Calculated properties

crystal; space group; case; method; remark; result
Ag4Hg2SiGeSe4Te4; C2, no. 5; -; HSE06; -; electron effective mass 0.10 m_0
CrWN2; Cm, no. 8; -; r2SCAN; -; total magnetic moment per atom 0.00 Bohr magnetons per atom
ferroelectric orthorhombic ZrO2; -; -1.5% biaxial strain parallel to (010); HSE06; -; "maximum distance from O to its first-shell neighbors 2.238 Å; out-of-plane strain ε_⊥ for the (010) orientation 1.032 %"
Cd3Mg2Se5; Imm2, no. 44; -; WC; doubtful: it includes the strain energy of another functional's geometry; E_f -0.83 eV per atom
TiW2Al6; C222, no. 21; 6 GPa; SOGGA; -; volume per atom 14.8 Å³ per atom
K2SeCl2Br4; I4/m, no. 87; -; MACE-MPA-0+D3(BJ) (machine-learned potential); -; volume per atom 30.5 Å³ per atom
Ti3Co5; Cmmm, no. 65; +1% uniaxial strain parallel to [001]; PBEsol; -; "maximum distance from Co to its first-shell neighbors 2.770 Å; average strain perpendicular to the loading direction -0.335 %"
MgLa2CoO6; R-3, no. 148; -; r2SCAN; -; "DOS within ~0.2 eV of E_F 0.511 states/eV per atom; spin polarization around the Fermi energy -100 %; largest atomic spin magnetic moment 0.765 Bohr magnetons"
Hf3S3Se2Te; P3m1, no. 156; -; LDA; -; DOS within ~0.2 eV of E_F 0.188 states/eV per atom
ScGeBiTe4; -; sheet; HSE06; doubtful; EA 4.92 eV
C6H10Te6; C2, no. 5; 6 GPa; r²SCAN+D3(BJ); -; "lattice parameter a 16.08 Å; b 5.062 Å; lattice constant c 7.412 Å; D_calc 4.957 g cm⁻³; mean NN distance 1.411 Å"
Fe3Mn2Pt4Au3; P2/m, no. 10; -; PBEsol; -; average distance from the Au site to its 12 nearest neighbors 2.735 Å
ZrPdGe; Pnma; -; PBEsol; -; bulk modulus K 167 GPa
Pb3MgSe4; R-3m; -1.5% uniaxial strain along [1-100]; PET-OMAD-S (machine-learned potential); -; volume per atom 26.2 Å³ per atom
HoNi3B2; P6/mmm, no. 191; -; LDA+U; not the ground state; total magnetic moment per atom 0.69 Bohr magnetons per atom
Mn4GaGe3; R3, no. 146; +3.6% biaxial strain parallel to (10-10); r2SCAN; -; "DOS within ~0.2 eV of E_F 0.470 states/eV per atom; spin polarization around the Fermi energy -29.53 %; largest atomic spin magnetic moment 2.756 Bohr magnetons"